r²SCAN run on Nb₄Ni₄Si₇ in I4/mmm finished: imaginary part of the interband dielectric function at 3 eV = 14, imaginary part of the interband dielectric function at 5 eV = 13
r²SCAN run on La₈Mg₂Ag in C2/m finished: imaginary part of the interband dielectric function at 0.5 eV = 100, imaginary part of the interband dielectric function at 0.75 eV = 60, imaginary part of the interband dielectric function at 1 eV = 44, imaginary part of the interband dielectric function at 1.25 eV = 38, imaginary part of the interband dielectric function at 1.5 eV = 33, imaginary part of the interband dielectric function at 2 eV = 21
r²SCAN run on ErIrGe in Pnma finished: imaginary part of the interband dielectric function at 3 eV = 13, imaginary part of the interband dielectric function at 5 eV = 9.5
r²SCAN run on Y₂Co₂IrB₆ in Cmmm finished: imaginary part of the interband dielectric function at 0.5 eV = 59, imaginary part of the interband dielectric function at 0.75 eV = 46, imaginary part of the interband dielectric function at 1 eV = 31, imaginary part of the interband dielectric function at 1.25 eV = 29, imaginary part of the interband dielectric function at 1.5 eV = 25, imaginary part of the interband dielectric function at 2 eV = 23
r²SCAN run on Sr2AgSn5 in I4mm finished: imaginary part of the interband dielectric function at 3 eV = 9.4, imaginary part of the interband dielectric function at 5 eV = 5.8
r²SCAN run on LaNiRhSnP in P4/nmm finished: imaginary part of the interband dielectric function at 0.5 eV = 48, imaginary part of the interband dielectric function at 0.75 eV = 29, imaginary part of the interband dielectric function at 1 eV = 19, imaginary part of the interband dielectric function at 1.25 eV = 15, imaginary part of the interband dielectric function at 1.5 eV = 15, imaginary part of the interband dielectric function at 2 eV = 12
r²SCAN run on Sc₂Ag₂Ga₃ in Cmcm finished: imaginary part of the interband dielectric function at 3 eV = 12, imaginary part of the interband dielectric function at 5 eV = 9.1
r²SCAN run on TbPdZn in P6̄2m finished: imaginary part of the interband dielectric function at 3 eV = 10, imaginary part of the interband dielectric function at 5 eV = 6.4
r²SCAN run on La2FeAgN in P4/mmm finished: imaginary part of the interband dielectric function at 3 eV = 8.8, imaginary part of the interband dielectric function at 5 eV = 5.9
r²SCAN run on Zr2NbGa in P4/mmm finished: imaginary part of the interband dielectric function at 0.5 eV = 70, imaginary part of the interband dielectric function at 0.75 eV = 46, imaginary part of the interband dielectric function at 1 eV = 41, imaginary part of the interband dielectric function at 1.25 eV = 34, imaginary part of the interband dielectric function at 1.5 eV = 33, imaginary part of the interband dielectric function at 2 eV = 23
r²SCAN run on Sr₃Mg₄Pd₄ in Immm finished: imaginary part of the interband dielectric function at 0.5 eV = 70, imaginary part of the interband dielectric function at 0.75 eV = 38, imaginary part of the interband dielectric function at 1 eV = 37, imaginary part of the interband dielectric function at 1.25 eV = 28, imaginary part of the interband dielectric function at 1.5 eV = 18, imaginary part of the interband dielectric function at 2 eV = 10
r²SCAN run on Nb₅Ga₂Al in I4/mcm finished: imaginary part of the interband dielectric function at 0.5 eV = 50, imaginary part of the interband dielectric function at 0.75 eV = 32, imaginary part of the interband dielectric function at 1 eV = 35, imaginary part of the interband dielectric function at 1.25 eV = 34, imaginary part of the interband dielectric function at 1.5 eV = 26, imaginary part of the interband dielectric function at 2 eV = 21
r²SCAN run on Mg₃Pt₄Cu in P4/mmm finished: imaginary part of the interband dielectric function at 0.5 eV = 98, imaginary part of the interband dielectric function at 0.75 eV = 37, imaginary part of the interband dielectric function at 1 eV = 19, imaginary part of the interband dielectric function at 1.25 eV = 15, imaginary part of the interband dielectric function at 1.5 eV = 15, imaginary part of the interband dielectric function at 2 eV = 17
r²SCAN run on Mn₃Ni₄Al in I4/mmm finished: imaginary part of the interband dielectric function at 3 eV = 11, imaginary part of the interband dielectric function at 5 eV = 7.5
r²SCAN run on titanium monophosphide in P6₃/mmc finished: imaginary part of the interband dielectric function at 0.5 eV = 41, imaginary part of the interband dielectric function at 0.75 eV = 41, imaginary part of the interband dielectric function at 1 eV = 33, imaginary part of the interband dielectric function at 1.25 eV = 31, imaginary part of the interband dielectric function at 1.5 eV = 33, imaginary part of the interband dielectric function at 2 eV = 17
r²SCAN run on YSc₃Pd₈Sn₄ in R3̄m finished: imaginary part of the interband dielectric function at 0.5 eV = 57, imaginary part of the interband dielectric function at 0.75 eV = 34, imaginary part of the interband dielectric function at 1 eV = 20, imaginary part of the interband dielectric function at 1.25 eV = 18, imaginary part of the interband dielectric function at 1.5 eV = 23, imaginary part of the interband dielectric function at 2 eV = 11
r²SCAN run on PdAgAu₄ in C2/m finished: imaginary part of the interband dielectric function at 3 eV = 7.6, imaginary part of the interband dielectric function at 5 eV = 4.8
r²SCAN run on Ni₆SbAs in P4/mmm finished: imaginary part of the interband dielectric function at 3 eV = 10, imaginary part of the interband dielectric function at 5 eV = 8.0
r²SCAN run on Ta₁₂Sn₃As in Pmmm finished: imaginary part of the interband dielectric function at 3 eV = 18, imaginary part of the interband dielectric function at 5 eV = 13
r²SCAN run on CaPdCuAs₂ in I4̄m2 finished: imaginary part of the interband dielectric function at 0.5 eV = 11, imaginary part of the interband dielectric function at 0.75 eV = 11, imaginary part of the interband dielectric function at 1 eV = 13, imaginary part of the interband dielectric function at 1.25 eV = 18, imaginary part of the interband dielectric function at 1.5 eV = 28, imaginary part of the interband dielectric function at 2 eV = 13
r²SCAN run on Tc₅Si₃ in I4/mcm finished: imaginary part of the interband dielectric function at 0.5 eV = 113, imaginary part of the interband dielectric function at 0.75 eV = 66, imaginary part of the interband dielectric function at 1 eV = 44, imaginary part of the interband dielectric function at 1.25 eV = 37, imaginary part of the interband dielectric function at 1.5 eV = 29, imaginary part of the interband dielectric function at 2 eV = 24
r²SCAN run on SrAgAl₃ in Cmcm finished: imaginary part of the interband dielectric function at 3 eV = 16, imaginary part of the interband dielectric function at 5 eV = 4.0
r²SCAN run on Zr₂Rh₅Pt in Pbam finished: imaginary part of the interband dielectric function at 3 eV = 25, imaginary part of the interband dielectric function at 5 eV = 10
r²SCAN run on Li₂Mg₂NiIrSn₂ in P4̄m2 finished: imaginary part of the interband dielectric function at 3 eV = 11, imaginary part of the interband dielectric function at 5 eV = 8.2